| Compound | Symmetry | System | Theory | Remark | Result |
|---|---|---|---|---|---|
| clean Cu(111) | - | trihydrido(trimethylamine)aluminium adsorbed, 0.88 nm² surface unit cell | transition-state theory on r2SCAN+rVV10 | - | Arrhenius desorption activation energy of the intact molecule at 250 °C 1.85 eV; log10(A_des / s⁻¹) for molecular desorption at 250 °C 17.0; log10 of the molecular desorption rate constant in s⁻¹ at 150 °C -5.1; log10 of the molecular desorption rate constant in s⁻¹ at 250 °C -0.8; log10 of the molecular desorption rate constant in s⁻¹ at 350 °C 2.0; log10 of the molecular desorption rate constant in s⁻¹ at 450 °C 4.1 |
| α-cristobalite SiO₂(101) surface with 4.9 single silanol groups per nm² | - | C atom (in C12H31AlN3; bonded to 3 H and C; 1.8 Å above the adsorbate-free surface's top heavy atom; one of 3 alike) of reacted Al(NEt2)3 (turned into C12H31AlN3 (with H from the slab, on O)), surface coverage 0.61 nm⁻² | r2SCAN on r2SCAN+rVV10 geometries | other products may be lower | C Bader charge (ground state) -0.03 e; q_Bader(C) with the core hole (hole charge included) -1.13 e; gain in QTAIM electron population of the adsorbate due to the core hole (exaggerates the charge transfer) 0.05; spread of the C 1s initial-state shifts across like atoms (highest minus lowest) 0.16 eV |
| SiH₂⁻ + NCO channel of dissociative attachment to SiH₂(NCO) in the gas phase | - | - | B2GP-PLYP-D3(BJ)//ωB97X-D3(BJ) | not checked against measurements | thermochemical threshold Eth(0 K) 3.15 eV |
| the reaction CH2C* → CH2* + C* on Al-terminated θ-CuAl2(001) | - | - | rev-vdW-DF2 | not checked against measurements | reaction energy at infinite separation of the adsorbed species -0.11 eV |
| beta-Si₃N₄ | P6₃/m | N_Si center, spin-polarized, total moment 1 μB at charge state +2 and 0 μB at charge state +1 | HSE06 | a lower electronic state was found; one vibration describes it poorly; such values missed their lab check | effective vibrational quantum ħΩ at charge +2 along the generalized coordinate Q between charge states +2 and +1 45 meV; S (q = +1, from the q = +2 geometry) 20; effective vibrational quantum ħΩ at charge +1 along the generalized coordinate Q between charge states +2 and +1 62 meV; PL FWHM (0 K, electron capture, initial charge +2) 0.41 eV |
| Pca2_1 ZrO₂:(Gd,Sc) with 6.25% Gd and 6.25% Sc on the cation sublattice and 3.12% charge-compensating V_O on the O sublattice | - | zero external stress, random alloy modelled by one Zr₂₈Gd₂Sc₂O₆₂ SQS | r2SCAN+rVV10 | a more distorted form of the stress-free polar phase is lower | density ρ 5.978 g cm⁻³; effective polar phonon frequency 287 cm^-1 |
| Si(111):H with one H on every atop site | - | band of the Si-H stretch of SiH bonded to three Si (the higher in wavenumber of 2 such; 3 modes per cell) at the reacting site after the step Si-H* + SiMe3(NMe2) → Si-SiMe3* + HNMe2, 1.2 nm² supercell | PBEsol | not checked against measurements; the product may have lower forms | integrated IR absorption intensity per cell, polarised along the surface normal 21 km/mol |
| cubic Y2O3 | Ia-3 | Hf on Y's site, in its lowest form at each charge | DD-r2SCAN | not checked against measurements | relaxation volume for q = +1, EF at the VBM -8.0 Å3; relaxation volume of the defect with charge +1, electron chemical potential at the CBM -3.4 Å3; (dE_f/dε_∥)_min over orientations, (001) biaxial strain, tension positive, q = +1, EF = E_VBM 73 meV/%; largest (most positive) strain derivative of the formation energy among defect orientations, (001) biaxial tension, charge state +1, Fermi level at the valence band maximum 83 meV/%; lowest slope of formation energy vs. tensile strain among defect orientations, uniaxial stress along [110], charge +1, Fermi level at the valence band maximum 14 meV/%; maximum strain derivative of the defect formation energy over orientations, uniaxial tension along [110], charge state +1, Fermi level at the VBM 45 meV/% |
| InGaZnO₄ in a low-density amorphous state at 4.75 g/cm³ | - | O atom (bonded to 2 Ga and 1 Zn; 3.35 Å from the defect) at interstitial H (charge -1; as H on metal; nearest metals Ga at 1.6 Å, Ga at 2.0 Å, Ga at 2.8 Å, Zn at 3.3 Å and In at 3.4 Å) | LAK on r2SCAN geometries | such values missed their lab check; a learned potential made the glass; usually not the lowest form at this charge | nuclear quadrupole coupling constant C_Q of ¹⁷O 5.38 MHz |
| W/Mo(2 ML)/W(110) with the overlayer pseudomorphic, single adatom | - | - | PBEsol | the same calculation in r2SCAN+rVV10 missed its lab check on metal adatoms; the added element's arrangement is assumed | adatom adsorption energy E_ads (gas-phase atom as zero, negative if bound) -7.307 eV |
| the gas-phase reaction MoF4(OH) → MoF3(OH) + F | - | - | a collision-limit estimate on ωB97M-V//PBE0-D3(BJ) | not checked against measurements | maximum possible log10 k∞ at 200 °C, k∞ in s⁻¹ -27.8; maximum possible log10 k∞ at 300 °C, k∞ in s⁻¹ -19.9; maximum possible log10 k∞ at 400 °C, k∞ in s⁻¹ -14.3 |
| phosphosilicate glass (P/Si molar ratio 0.125, simulated as Si₃₂P₄O₇₄) | - | reaction Si-O + NH3 → Si-NH2 + H-O of one molecule with one Si-O bond, attack at Si in 4-fold O coordination, leaving O attached to 1 P and 1 Si with a bond angle of 153°, at one 1.65 Å bond selected for a low-energy TS | transition-state theory on r2SCAN+rVV10 | not checked against measurements; the glass is a bond-switching model; may be several orders of magnitude too high; the highest of 2 saddles; rough, as the saddle's unstable mode wasn't resolved; no tunnelling or back reaction | decadic logarithm of the rate coefficient in s⁻¹ for a molecule in the site neighbouring the bond at 25 °C -3.3; log10 of the rate in s⁻¹, normalized per bond, at the equilibrium gas loading for 1 bar and 25 °C -3.7 |
| amorphous Ga-Zn-O with Ga:Zn = 1:1 | - | Zn atom (bonded to 3 O and 1 H; to 4 O without the defect; 1.83 Å from the defect) at an O vacancy holding one H (charge +1; as H on metal; the missing O was bonded to 2 Ga and 2 Zn; nearest metals Ga at 1.8 Å, Zn at 2.0 Å, Ga at 2.5 Å, Zn at 2.7 Å and Zn at 2.9 Å) | r2SCAN | not checked against measurements; a learned potential made the glass; without the cell's charged background, about 0.2 eV higher per unit of positive charge; with the core hole its sign may differ | initial-state chemical shift of the Zn 1s binding energy from its mean in the defect-free film 0.43 eV; Zn 1s BE shift (initial state only, same atom, defective minus pristine) 0.56 eV |
| gas-phase abstraction Ir(MeCp)(chd) + CH3 → Ir(cyclo[C(CH2)CHCHCHCH])(chd) + CH4 | - | chd: 1,3-cyclohexadiene | transition-state theory with Eckart tunneling on PW6B95-D3(BJ)//ωB97X-D3(BJ) | not checked against measurements | log10 of the bimolecular rate constant in cm³/(molecule·s) at 100 °C (high-pressure limit) -17.6; log10 of the bimolecular rate constant in cm³/(molecule·s) at 200 °C (high-pressure limit) -16.9; log10 of the bimolecular rate constant in cm³/(molecule·s) at 300 °C (high-pressure limit) -16.4; log10 of the bimolecular rate constant in cm³/(molecule·s) at 400 °C (high-pressure limit) -15.9 |
| W(CO)₆ adsorbed on hydroxylated wurtzite ZnO(101̄0), with 3.0 terminal OH, 3.0 bridging OH and 3.0 H₂O per nm² | - | 0.75 intact molecules per nm² | r2SCAN+rVV10 | - | closest nonbonded contact between adsorbate O and surface Zn 3.25 angstrom |
| HfO₂ (polar orthorhombic Pca2₁) doped with Al on 6.25% of the cation sublattice and charge-balanced by vacancies on 1.56% of O sites | - | -1% biaxially strained (001) film, disorder represented by a single Hf₃₀Al₂O₆₃ SQS, concerted polarization flip along the tetragonal pathway | r2SCAN+rVV10 | the tetragonal structure is distorted | average volume per cation in the transition-state structure 32.51 Å3; calculated band-gap energy (at the transition state) 4.4 eV |